DFT results

r2SCAN meta-GGA run on ordered Hf₀.₅Zr₀.₅N (P4/mmm) finished: bulk resistivity at room temperature = 15.0 μΩ-cm
DFT (PBEsol) run on MoTi₂Si (P4₂/mmc) (remark: doubtful) finished: bulk resistivity at room temperature = 81.4 μΩ-cm
DFT (PBEsol) run on In₂Ba (Fd3̄m) finished: bulk resistivity at room temperature = 29.7 μΩ-cm
r2SCAN meta-GGA run on Al₃CuRu₂ (P3m1) finished: bulk resistivity at room temperature = 50.7 μΩ-cm
DFT (PBEsol) run on GaTi₄N₂S (P6̄m2), in the unit cell of Ti₄GaC₂S finished: bulk resistivity at room temperature = 31.8 μΩ-cm
DFT (PBEsol) run on ordered Mo₀.₇₅W₀.₂₅ (Pm3̄n) finished: bulk resistivity at room temperature = 19.0 μΩ-cm
r2SCAN meta-GGA run on Co₂YBSi (I4mm), in the unit cell of ScCo₂BSi finished: bulk resistivity at room temperature = 8.7 μΩ-cm
DFT (PBEsol) run on Co₂MoW₂Ta (Fmm2) finished: bulk resistivity at room temperature = 61.0 μΩ-cm
r2SCAN meta-GGA run on Ag₅Hf (P4/mmm) finished: bulk resistivity at room temperature = 20.0 μΩ-cm
r2SCAN meta-GGA run on GaZnIr (P6̄2m) finished: bulk resistivity at room temperature = 24.0 μΩ-cm
r2SCAN meta-GGA run on Sc₃MgO (Pmmm) finished: bulk resistivity at room temperature = 30.2 μΩ-cm
r2SCAN meta-GGA run on Ga₂Cu₄Ti₃ (P6̄2m) finished: bulk resistivity at room temperature = 48.5 μΩ-cm
DFT (PBEsol) run on TiTaGeSi₃ (C2) finished: bulk resistivity at room temperature = 12.5 μΩ-cm
r2SCAN meta-GGA run on NbTaHf (P3m1) finished: bulk resistivity at room temperature = 62.3 μΩ-cm
DFT (PBEsol) run on WV₂ (I4/mmm) finished: bulk resistivity at room temperature = 13.1 μΩ-cm
r2SCAN meta-GGA run on Zr₂Hf₃Sc (P6̄2m) finished: bulk resistivity at room temperature = 41.6 μΩ-cm
r2SCAN meta-GGA run on TaHfK₂O₆ (Fm3̄m) (remark: doubtful) finished: bulk resistivity at room temperature = 37.6 μΩ-cm
r2SCAN meta-GGA run on Sr2ScAlO6 (Fm-3m) finished: bulk resistivity at room temperature = 31.8 μΩ-cm
r2SCAN meta-GGA run on Al₈YLa₃ (P3m1) finished: bulk resistivity at room temperature = 61.8 μΩ-cm
r2SCAN meta-GGA run on Zr₂CB (P4mm) finished: bulk resistivity at room temperature = 12.6 μΩ-cm
r2SCAN meta-GGA run on Heusler InCu₂Y (Fm3̄m) (remark: doubtful: two programs disagree under PBEsol) finished: bulk resistivity at room temperature = 17.1 μΩ-cm
DFT (PBEsol) run on La2Ir2Zn (Immm) finished: bulk resistivity at room temperature = 48.6 μΩ-cm
r2SCAN meta-GGA run on NbWGeSi₃ (P4/mmm) finished: bulk resistivity at room temperature = 17.6 μΩ-cm
DFT (PBEsol) run on Ba3La (Fm-3m) finished: bulk resistivity at room temperature = 41.9 μΩ-cm
DFT (PBEsol) run on TiMo2Sb (P42/mmc) finished: bulk resistivity at room temperature = 25.5 μΩ-cm
DFT (PBEsol) run on Ti2AlC (R3m) finished: bulk resistivity at room temperature = 13.5 μΩ-cm; vs observed: Ti2AlC (P63/mmc): resistivity = 22.7 μΩ cm (ceramic)
r2SCAN meta-GGA run on TaW2Mo3 (P4/mmm) finished: bulk resistivity at room temperature = 4.9 μΩ-cm
r2SCAN meta-GGA run on silver gallium ditelluride (R3̄m) (remark: doubtful) finished: bulk resistivity at room temperature = 77.0 μΩ-cm
DFT (PBEsol) run on V2Ru3In (P4/mmm) finished: bulk resistivity at room temperature = 76.5 μΩ-cm
DFT (PBEsol) run on Al₅Mg (P6̄m2) finished: bulk resistivity at room temperature = 5.0 μΩ-cm
r2SCAN meta-GGA run on ordered Ba₀.₅Sr₀.₅GaAl (P4mm) finished: bulk resistivity at room temperature = 37.0 μΩ-cm
DFT (PBEsol) run on Cu₂NiSr (R3̄m) finished: bulk resistivity at room temperature = 7.6 μΩ-cm